DFT results

Fe8Si (I4/mmm), FM
functional: PBEsol
formation energy: -0.11 eV/atom

In3TiCu2O6 (C2/m)
functional: WC
remark: doubtful: it includes the strain energy of another functional's geometry
formation energy: -1.29 eV/atom

Cu3In (Fm-3m)
functional: RPA@r²SCAN
formation energy: -0.02 eV/atom

Au2In (Pnma)
functional: r2SCAN
formation energy: -0.19 eV/atom

Cs5AuO2Te (P4/mmm)
functional: HSE06
formation energy: -1.06 eV/atom

LaCoGa2 (Cmcm)
functional: r2SCAN
formation energy: -0.48 eV/atom

SrZrSO6 (P312)
functional: HSE06
formation energy: -2.28 eV/atom

TiHf2TaSi4 (Pmmm)
functional: optB88-vdW
remark: doubtful: it includes the strain energy of another functional's geometry
formation energy: -0.35 eV/atom

CrFe2ZnN (P4/mmm)
functional: SevenNet-0 (machine-learned potential)
formation energy: -0.23 eV/atom

Rb3K2LiP2 (R-3m)
functional: PBEsol
formation energy: -0.27 eV/atom

Hf2ZrGe2 (P4/mbm)
functional: PET-OMat-S (machine-learned potential)
formation energy: -0.73 eV/atom

InGa3AsSb3 (P3m1)
functional: rSCAN
remark: doubtful: it includes the strain energy of another functional's geometry
formation energy: -0.22 eV/atom

CsZrI3 (P63/mmc)
functional: PBEsol
formation energy: -1.28 eV/atom

TiMnAu6 (P4/mmm)
functional: PBEsol
formation energy: -0.07 eV/atom

CoRu2Cu (P4/mmm)
functional: LDA
remark: doubtful: it includes the strain energy of another functional's geometry
formation energy: 0.29 eV/atom

Ir2Ni4Sn2C (P4/mmm)
functional: r2SCAN
formation energy: -0.04 eV/atom

PtCd7 (Fm-3m)
functional: HSE06
remark: doubtful: it includes the strain energy of another functional's geometry
formation energy: -0.08 eV/atom

CaSnC2O6 (R-3)
functional: LDA
formation energy: -2.10 eV/atom

TiPt2SSe5 (P3m1)
functional: rev-vdW-DF2
formation energy: -0.63 eV/atom

PtNi6Cu (P4/mmm)
functional: r²SCAN+rVV10
formation energy: -0.02 eV/atom

SrNiO3 (strontium nickelate) (P63mc)
functional: PBEsol
formation energy: -1.78 eV/atom

RuAuNi4Si6 (Pmm2)
functional: r2SCAN
formation energy: -0.29 eV/atom

LiHf3O6 (Cm)
functional: PBEsol
formation energy: -3.24 eV/atom

W2Re2S3Te5 (P3m1)
functional: PET-OMat-S (machine-learned potential)
remark: doubtful: it includes the strain energy of another functional's geometry
formation energy: -0.10 eV/atom

W7Si (Fmmm)
functional: SOGGA11
remark: doubtful: it includes the strain energy of another functional's geometry
formation energy: 0.10 eV/atom

Ni4CuSe8 (F-43m)
functional: PBEsol
formation energy: -0.28 eV/atom

SnSe (tin selenide) (P63mc)
functional: LDA
formation energy: -0.26 eV/atom
expt.: SnSe (Pnma): formation enthalpy = -88.6 kJ/mol

BaIrGe (P4/nmm)
functional: AM05
remark: doubtful: it includes the strain energy of another functional's geometry
formation energy: -0.58 eV/atom

Zr3Co2Ga3 (P-62m)
functional: PBEsol
formation energy: -0.57 eV/atom

Ba2NiP2 (I4/mmm)
functional: r2SCAN
formation energy: -0.84 eV/atom

Ni4PtAl5 (P4/mmm)
functional: PBEsol
formation energy: -0.73 eV/atom

C10H7I2NO3S (P-1)
functional: SevenNet-0+D3(BJ) (machine-learned potential)
remark: doubtful: it relaxed to a cell whose proportions differ from the given one's by over 8%
formation energy: -0.28 eV/atom